anatase (O2Ti), cobalt replacing titanium by DD-RSH-CAM (remark: a charge may not be stable; a further charge may be stable; this method missed its lab check) -> minimum stable charge state -3 e
quartz-type GeO2, cerium replacing germanium by HSE06 (remark: not checked against measurements) -> minimum stable charge state -1 e
MgZn3Se4 in P-43m, C on Mg's site, an ordered alloy by r²SCAN with HSE06 band edges (remark: a charge may not be stable) -> minimum stable charge state -2 e
YAG (Al5O12Y3), rhodium replacing yttrium by HSE06 (remark: a further charge may be stable) -> minimum stable charge state -2 e